Computed values

Interstitial Mg in Ga3AlP4 [P-43m] (an ordered alloy) was studied in hybrid DFT (HSE06) (remark: a further charge may be stable; a lower state may be missing; this method missed its lab check), where its upper limit of the stable charge-state range equals 2 e and its lowest stable charge state equals 0.00 e.
Within r2SCAN+rVV10 with HSE06 band edges, interstitial Mn in 3R-MoS₂ (remark: a lower state may be missing; a further charge may be stable) is found to have an upper limit of the stable charge-state range of 2 e.
Within DD-RSH-CAM, a Li-on-Al substitution in rhombohedral perovskite LaAlO₃ (remark: a further charge may be stable) is found to have an upper limit of the stable charge-state range of 2 e and a lowest stable charge state of -2 e.
Within r2SCAN with HSE06 band edges, a Pt-on-In substitution in ordered In₀.₅Al₀.₅P [No. 115] (remark: a charge may not be stable) is found to have an upper limit of the stable charge-state range of 2 e.
Within DD-RSH-CAM, a Nb-on-Zn substitution in ordered Mg₀.₅Zn₀.₅O [No. 26] (an ordered alloy) (remark: a further charge may be stable) is found to have an upper limit of the stable charge-state range of 3 e and a lowest stable charge state of 0.00 e.
An I-on-Se substitution in monoclinic As₂Se₃ [No. 14] (on the 4e site with 2 As neighbours at a mean 2.43 Å) was studied in DD-RSH-CAM (remark: a charge may not be stable; a further charge may be stable; this method missed its lab check), where its upper limit of the stable charge-state range equals 1 e and its lowest stable charge state equals -1 e.
Be on Li's site in ferroelectric LiTaO3 [R3c] was studied in hybrid DFT (HSE06) (remark: a lower state may be missing; a further charge may be stable; this method missed its lab check), where its upper limit of the stable charge-state range equals 1 e and its lowest stable charge state equals 0.00 e.
Within hybrid DFT (HSE06), interstitial Ag in rhombohedral Bi2Te3 [R-3m] (remark: a lower state may be missing; this method missed its lab check) is found to have an upper limit of the stable charge-state range of 1 e and a lowest stable charge state of 0.00 e.
Within DD-RSH-CAM, interstitial Pt in α-As₂Te₃ (remark: a lower state may be missing; a further charge may be stable; a charge may not be stable; this method missed its lab check) is found to have an upper limit of the stable charge-state range of 3 e.
Within r2SCAN+rVV10 with HSE06 band edges, interstitial Na in zinc-blende CdTe (remark: a lower state may be missing) is found to have an upper limit of the stable charge-state range of 1 e and a lowest stable charge state of 0.00 e.
An As-on-Zn substitution in cubic ZnS was studied in DD-RSH-CAM, where its upper limit of the stable charge-state range equals 3 e.
Within hybrid DFT (HSE06), interstitial C in orthorhombic perovskite PbZrO₃ [No. 55] (remark: a lower state may be missing; this method missed its lab check) is found to have an upper limit of the stable charge-state range of 4 e and a lowest stable charge state of -2 e.